Calculated properties

## Zr3C2O(010) surface (C2/m), film 9.8 angstroms in thickness
AM05 results
remark: doubtful: it includes the strain energy of another functional's geometry
surface energy: 2.46 J/m2

## Ni5GeAs2(001) surface (Immm), film 5.6 angstroms in thickness
DFT (LDA) results
remark: doubtful: it includes the strain energy of another functional's geometry
surface energy: 1.61 J/m2

## Al2AsBi(110) surface (I-42d), film 6.4 angstroms in thickness
rev-vdW-DF2 results
remark: doubtful: it includes the strain energy of another functional's geometry
surface energy: 0.69 J/m2

## HgNaPS4(100) surface (I-4), film 15.9 angstroms in thickness
PET-OMat-S (machine-learned potential) results
remark: doubtful: the cells may differ in a second way, such as a distortion that only some of them made, so their differences needn't come from the stated change
surface energy: 0.08 J/m2

## BaCdBiF (P4/nmm), (100) surface, 4.6 Å film
HISS+SOC results
remark: doubtful: it includes the strain energy of another functional's geometry
surface energy: 0.42 J/m2

## AlIn2N3(11-20) surface (P-3m1), film 4.7 angstroms in thickness
DFT-r2SCAN results
surface energy: 2.09 J/m2

## CrCuAl (P4/nmm), (110) surface, 8.3 Å film
DFT-HSE06 results
remark: doubtful: it includes the strain energy of another functional's geometry
surface energy: 1.96 J/m2

## NiTa8(110) surface (I4/mmm), film 20.2 angstroms in thickness
optB88-vdW results
remark: doubtful: it includes the strain energy of another functional's geometry
surface energy: 2.80 J/m2

## Cu5Si(10-10) surface (P-62m), film 3.8 angstroms in thickness
DFT-r2SCAN results
surface energy: 1.68 J/m2

## In2AgSr(11-20) surface (R-3m), film 9.3 angstroms in thickness
DFT-PBEsol results
surface energy: 0.73 J/m2

## ZnCo2V2(101) surface (P4/mbm), film 9.9 angstroms in thickness
MACE-MPA-0 (machine-learned potential) results
surface energy: 2.20 J/m2

## SnCuBa(110) surface (C2/m), film 8.3 angstroms in thickness
r²SCAN+SOC results
remark: doubtful: it includes the strain energy of another functional's geometry
surface energy: 0.85 J/m2

## Ag3Sn (Imm2), (100) surface, 9.4 Å film
DFT-HSE06 results
remark: doubtful: it includes the strain energy of another functional's geometry
surface energy: 0.71 J/m2

## Ti4C2SbP (P-6m2), (11-20) surface, 7.9 Å film
DFT-PBEsol results
surface energy: 2.19 J/m2

## Zn5Ti2Si(100) surface (Pbam), film 5.5 angstroms in thickness
rev-vdW-DF2 results
remark: doubtful: it includes the strain energy of another functional's geometry
surface energy: 1.93 J/m2

## InKS(001) surface (Cmcm), film 6.0 angstroms in thickness
HISS results
remark: doubtful: it includes the strain energy of another functional's geometry
surface energy: 0.21 J/m2

## RbCaSb (P4/nmm), (100) surface, 16.0 Å film
LAK results
remark: doubtful: it includes the strain energy of another functional's geometry
surface energy: 0.46 J/m2

## AlGaSc(100) surface (Pnma), film 9.9 angstroms in thickness
DFT-PBEsol results
surface energy: 1.71 J/m2

## CN(010) surface (Pnnm), film 7.9 angstroms in thickness
r²SCAN+D3(BJ) results
remark: doubtful: it includes the strain energy of another functional's geometry
surface energy: 2.44 J/m2

## Al3Ru(100) surface (P4_2/mnm), film 9.7 angstroms in thickness
DFT-HSE06 results
remark: doubtful: it includes the strain energy of another functional's geometry
surface energy: 2.42 J/m2

## In2Sr3As4(110) surface (C2/m), film 12.1 angstroms in thickness
DFT-r2SCAN results
surface energy: 0.59 J/m2

## PdTa8(100) surface (I4/mmm), film 4.8 angstroms in thickness
EAM (force field) results
surface energy: 2.49 J/m2

## Cu4MnS5(100) surface (I-4), film 8.1 angstroms in thickness
vdW-DF2 results
remark: doubtful: it includes the strain energy of another functional's geometry
surface energy: 0.85 J/m2

## MnAlGe (Pnma), (100) surface, 6.2 Å film
DFT-PBEsol results
remark: doubtful: a missing or small moment may come from starting with too little spin, or none
surface energy: 2.44 J/m2